Simulation summary

Q: What does r2SCAN on HSE06 geometries give for Ti on Hf's site next to interstitial O in monoclinic HfO2 (P21/c) (charge -1, spin 1/2, about C1 symmetry, nucleus: O with 3 Hf at 2.04 to 2.15 Å, 2.53 Å from the atom with the most spin) (remark: this charge is never the stable one; in a test radical the isotropic part was over 25% off the all-electron value)?
A: The ¹⁷O Fermi contact term is -9.59 MHz and the anisotropic part b of the ¹⁷O hyperfine interaction (A∥ = a_iso + 2b) is -6.71 MHz.

Q: What does r2SCAN on HSE06 geometries give for the Y-Cl pair (Y_{Al}–Cl_{O}) in sapphire (Al2O3) (charge 0, spin 1/2, about C1 symmetry, nucleus: O with 3 Al at 1.80 to 1.91 Å and 1 Y at 2.16 Å, 2.16 Å from the atom with the most spin) (remark: this charge is never the stable one; in a test radical the isotropic part was over 25% off the all-electron value)?
A: The ¹⁷O Fermi contact term is -2.96 MHz and the anisotropic part b of the ¹⁷O hyperfine interaction (A∥ = a_iso + 2b) is -3.80 MHz.